Computed values

single Ta-for-Mo substitution in the uppermost atomic plane of Mo(110) by rev-vdW-DF2 (remark: run without spin, though it may be magnetic) → height of Ta above the clean surface's top atoms 0.09 Å, displacement of Ta from the lattice site 0.09 Å, distance from Ta to the nearest Mo 2.73 Å, Bader charge of Ta 0.40 e, largest displacement of a host atom 0.04 Å
gaseous c-C4F6⁺, doublet, cation of: hexafluorocyclobutene by ωB97X-D3(BJ) → least positive Hirshfeld charge on one F atom 0.00 e, most positive Hirshfeld charge on one F atom 0.12 e, least positive Hirshfeld charge on one C atom 0.17 e, most positive Hirshfeld charge on one C atom 0.22 e, lowest Hirshfeld spin population on one F atom 0.02, highest Hirshfeld spin population on one F atom 0.12
HCl/GaSb(110), clean surface, adsorbed without dissociation, 0.63/nm² by ωB97M-V//r²SCAN+rVV10 (remark: the same calculation in r2SCAN+rVV10 missed its lab check) → adsorption energy (negative if bound) -0.41 eV
bare Co(0001), reaction Hf(NMe2)4 → C8H23HfN4* + H* (by C-H scission; Hf(NMe2)4 = tetrakis(dimethylamido)hafnium) at a full inhibitor layer of (dimethylamino)trimethylsilane (bound by SiMe3(NMe2) → SiC5H14N* + ½ H2; 2.0 per nm²), 1.47 nm² cell, gas at 10 Pa by transition-state theory on optB88-vdW//r²SCAN+rVV10 (remark: not checked against measurements; an unconfirmed saddle; the inhibitors move aside, over an unknown barrier; with estimated vibrations) → Arrhenius activation energy of the reaction from the adsorbed state (250 °C) 1.04 eV, log10 of the rate constant of the reaction from the adsorbed state in s⁻¹ (250 °C) -0.1, log10 of the reverse rate constant in s⁻¹ (250 °C) 9.2, log10 of the reaction probability per collision (250 °C) -9.7
α-cristobalite SiO2(101) at a single-silanol coverage of 4.9 groups/nm², etch step (*O)3Sn(OH) + HCl(g) → (*O)3SnCl + H2O(g) (HCl replacing OH; Sn in place of the reacting Si atom), simulation cell of 1.63 nm² by r²SCAN+rVV10 → zero-point correction to the adsorption energy before reaction 0.06 eV, zero-point correction to the reaction energy (from the separated reactants to the separated products) 0.05 eV
single Cu adatom on clean TiN(100) by r²SCAN+rVV10 (remark: the program warned about an electronic state) → distance to the nearest Ti atom (at the easiest hop's saddle) 2.63 Å, height above the clean surface's outermost atom (at the easiest hop's saddle) 2.12 Å, Bader charge (at the easiest hop's saddle) -0.36 e, magnitude of its Hirshfeld spin moment (at the easiest hop's saddle) 0.00 μB
amorphous InZnO_x (In/Zn = 1/1), O atom (bonded to 2 In and 1 Zn; to 2 In and 2 Zn without the defect; 3.86 Å from the defect) at interstitial H (charge -1; as a hydroxyl; nearest metals Zn at 2.5 Å, Zn at 2.6 Å, Zn at 2.7 Å, In at 2.8 Å and Zn at 3.0 Å) by r²SCAN (remark: not checked against measurements; a learned potential made the glass; it may ionize in a larger cell; metals trap two of the electrons, and in HSE06 such forms are almost never as stable as charge +1; includes a lasting rearrangement of the glass; without the cell's charged background, about 0.2 eV higher per unit of positive charge; with the core hole its sign may differ) → initial-state O 1s binding-energy shift (relative to its element's mean in the defect-free film) -0.54 eV, initial-state O 1s binding-energy shift (relative to the same atom without the defect) -0.24 eV
CH2OH(ads) → CHOH(ads) + H(ads) on Ti5Si3(0001) with mixed Si/Ti termination by r²SCAN+rVV10//rev-vdW-DF2 (remark: the same calculation in rev-vdW-DF2 missed its lab check; run without spin, with rev-vdW-DF2's change with spin added; the program warned about an electronic state; the barrier may be too low, as DFT didn't follow the whole path) → activation barrier from the adsorbed reactant 1.11 eV
aqueous conversion of [ZrCl3(H2O)4]⁺ (pentagonal bipyramidal, singlet) to [ZrCl3(H2O)5]⁺ (square antiprismatic, singlet), balanced with H2O(l) by ωB97M-V/SMD//B3LYP-D4 with 12 explicit outer waters and a learned potential's vibrations (remark: not checked against measurements; unsure by about 10 kJ/mol) → standard Gibbs energy change at 25 °C 16.0 kJ/mol
an antiparallel bilayer of ZrSe2 on GaSe in AbbA AcB stacking, sites lettered from the bottom, anions in capitals, strained to a common lattice by rev-vdW-DF2 (remark: not checked against measurements; sensitive to the choice of valence shells) → energy relative to AbbA BaC stacking 60.17 meV per unit cell, interlayer spacing between the facing atomic planes 3.703 Å
anatase TiO2:S (1 S_O per 8 f.u.), relaxed to zero stress by LDA (remark: the same calculation in r2SCAN+rVV10 missed its lab check; these methods wrongly put other TiO2 phases below rutile) → energy relative to the rutile phase -33.5 meV per formula unit
the reaction SiH2F* → SiHF* + H* on Ir(211) by harmonic transition-state theory on r²SCAN+rVV10//rev-vdW-DF2 (remark: the same calculation in rev-vdW-DF2 missed its lab check on barriers; a pose with a barely broken bond is lower; the saddle is mainly another motion than the bond's breaking) → log10 of the forward rate constant in s⁻¹ (200 °C) 11.6, log10 of the forward rate constant in s⁻¹ (300 °C) 11.9, log10 of the forward rate constant in s⁻¹ (400 °C) 12.1
indium gallium zinc oxide (ZnInGaO4) [R3m, #160], Cr dopant on an In site, ordered structure, neutral defect, 3 unpaired electrons, defect concentration 1 × 10²⁰ cm⁻³, directionally averaged by HSE06 (partly with r²SCAN force constants) + T-matrix and Boltzmann transport (remark: the same calculation in r2SCAN missed its lab check; leaves out scattering by the defect's spin or reorientation; the real, disordered material conducts heat much less well) → lattice thermal conductivity at 300 K (with only the defect's mass change) 24.3 W/(m K), lattice thermal conductivity at 300 K (with only the defect's force-constant change) 24.7 W/(m K)
the gas-phase reaction Si(OH)(OMe)3 → Si(OH)(OMe)2 + OMe by ωB97M(2)//PBE0-D3(BJ) (remark: not checked against measurements) → bond dissociation enthalpy at 298 K 519.3 kJ/mol
MgO [Fm-3m], Ga migration by the interstitial mechanism, path: the lowest for long-range travel, charge +3 by HSE (remark: not checked against measurements) → migration barrier 0.70 eV
single Ni atom on suspended pristine graphene, 4% biaxial tension applied by rev-vdW-DF2 on r²SCAN+rVV10 geometries (remark: not checked against measurements) → barrier to pass through the sheet from where it lands 5.08 eV
Ta [Im-3m], jump of one solute Al atom into a neighboring Ta vacancy, 2.86 Å jump with fractional vector 0.5, 0.5, 0.5 by PBEsol + a wind-force scattering model (remark: the same calculation in r2SCAN missed its lab check; its sign is often wrong in transition metals) → electron-wind coefficient K, the wind's effective charge times the resistivity (negative if pushed along the electron flow) (current along the jump) 76 μΩ cm
the gas-phase dissociation AlMe3(NHMe2) → AlMe2(NHMe2) + CH3 by PBE0-D3(BJ)//ωB97X-D3(BJ) (remark: not checked against measurements) → bond dissociation energy at 0 K 3.52 eV
beta-silicon nitride, N antisite on the Si site, q = -2, S = 1/2, approximately C1 symmetry by r²SCAN on HSE06 geometries → net spin on all the N atoms 0.92 electrons, net spin on all the Si atoms 0.07 electrons
acac adsorbed on Al-terminated RuAl(100), acac: acetylacetonate by rev-vdW-DF2 → net Bader charge on the adsorbate -2.33 e, work function change on adsorption (one adsorbate per 1.07 nm²) 0.57 eV, highest harmonic wavenumber of the adsorbate 3034 cm-1
bare Cu(111), reaction [C2F3O2]* + HfCp(NMe2)3 → NMe2* + [C2F3O2]Hf(C5H5)(NMe2)2* (HfCp(NMe2)3 = (cyclopentadienyl)tris(dimethylamido)hafnium) at a full inhibitor layer of CF3COOH (bound by CF3COOH → C2O2F3* + ½ H2; 6.1 per nm²), 1.48 nm² cell by r²SCAN+rVV10 (remark: not checked against measurements; a surface atom is drawn up, over an unknown barrier; an unconfirmed saddle; its electronic state is in doubt) → transition-state energy (relative to the separated reactants) 1.48 eV
monoclinic hafnium oxide [P2_1/c, #14], defect pair of interstitial O and interstitial O, charge +1, at a 3-fold site of O, C1 symmetry, local vibrational mode: the 2nd highest of 2 by r²SCAN → share of the mode's kinetic energy (on an O 1.40 Å from the defect's O) 0.26, share of the mode's kinetic energy (on an O 1.48 Å from the defect's O) 0.26, share of the mode's kinetic energy (on the defect's O with the longer distance to its nearest O) 0.25, share of the mode's kinetic energy (on the defect's O with the shorter distance to its nearest O) 0.22
Y-substituted wurtzite Al0.83Sc0.17N (4.17% cation-site substitution), zero stress, single Al38Sc8Y2N48 SQS, homogeneous polarization switching via the nonpolar h-BN-like phase by GGA-PBEsol (remark: not checked against measurements) → switching barrier 122.1 meV per formula unit, energy of the reversed state relative to the start, with the dopants left in place 0.8 meV per formula unit
the aqueous cleavage of the Ge-O bond of GeH2(SiH3)-OH (a cluster model of SiGe) by OH⁻, 3 further explicit waters, etchant at 1 mol/L, associative path by ωB97M-V/C-PCM//B3LYP-D4 (remark: this method missed its lab check) → Gibbs energy of the reactant complex relative to the separated reactants (25 °C) 9.3 kJ/mol, Gibbs energy of the first transition state relative to the separated reactants (Ge-O forms and H transfer, 25 °C) 35.6 kJ/mol, Gibbs energy of the intermediate relative to the separated reactants (adduct, 25 °C) 24.4 kJ/mol, Gibbs energy of the second transition state relative to the separated reactants (Ge-O breaks and H transfer, 25 °C) 35.0 kJ/mol, Gibbs energy of the product complex relative to the separated reactants (25 °C) 10.5 kJ/mol
the gas-phase dissociation SH → S + H by ωB97M-V//ωB97X-D3(BJ) (remark: not checked against measurements) → bond dissociation energy at 0 K 3.67 eV
Lu-substituted wurtzite AlN (8.33% cation-site substitution), (0001) film, in-plane biaxial strain -1%, a single quasi-random Al44Lu4N48 configuration by r²SCAN+rVV10 (remark: this method missed its lab check) → optical permittivity perpendicular to c 4.40, optical permittivity along c 4.60
an O vacancy near the interface of orthorhombic Hf0.5Zr0.5O2(100) on amorphous SiO2, 3.0 Å into the orthorhombic Hf0.5Zr0.5O2 from interface 1, at a site bonded to 2 Hf + 2 Zr by TASK (remark: one site in one model; the same calculation in HSE06 missed its lab check) → effective correlation energy U (charge 0) 0.94 eV, effective correlation energy U (charge -1) 0.09 eV
aqueous GeH3-SiH3 + F⁻ reaction (Ge–Si cleavage, SiGe cluster model), 1 M etchant, +3 explicit H2O, direct reaction, no adduct formed by ωB97M-V/SMD//B3LYP-D4 (remark: this method missed its lab check; no saddle was found, so a constrained structure stands in for it; in ωB97M-V/SMD it lies below a neighboring minimum, so is no barrier from that side) → Gibbs energy of the first transition state relative to the separated reactants (Ge-F forms and Ge-Si breaks, 25 °C) 154.3 kJ/mol, Gibbs energy of the second transition state relative to the separated reactants (Ge-O forms, 25 °C) 159.0 kJ/mol
fcc Rh Σ13(431)[-111] STGB by r²SCAN → radius of the largest interstitial hole, to the nearest nucleus 2.19 Å
a-Al2O3 on a-InGaZnO4, O atom (bonded to 1 H at 0.97 Å, 1 Al at 1.94 Å, 1 Cu at 2.09 Å and 1 Ga at 2.10 Å; bonded to the added H and Cu; 0.7 Å into the amorphous InGaZnO4 from the interface) at Cu on Ga's site with added H (charge 0; spin moment 1 μB; 1.6 Å into the amorphous InGaZnO4 from the interface) in a stack by HSE06 ΔSCF (remark: atoms' shifts narrowly missed their lab check; one small model of the interface; the mean of any spin-split line) → core-level O 1s binding-energy shift (relative to the same atom without the defect) 1.69 eV
Si(111) with an on-top H monolayer (one per top Si) in which Br replaces H at an areal density of 5.2 nm⁻², recoil ejection of Br from the surface, Br knocked outward at 0° to the surface normal, no atom higher, 1 Br-Si bond to the substrate, 1.15 nm² supercell at 0 K by r²SCAN (remark: Bader's method divides the host's own bonds unreliably) → mean Bader charge of the Si bonded to it (before the kick) 0.55 e
monoclinic zirconia [P2_1/c, #14], Ga dopant on a Zr site, charge state -1 by HSE → distance from Ga to O (the 4th nearest O) 2.06 Å, stretching force constant between Ga and O (the 4th nearest O) 0.2 eV/Å², distance from Ga to O (the 5th nearest O) 2.12 Å, stretching force constant between Ga and O (the 5th nearest O) -0.5 eV/Å², distance from Ga to O (the 6th nearest O) 2.24 Å, stretching force constant between Ga and O (the 6th nearest O) -2.6 eV/Å²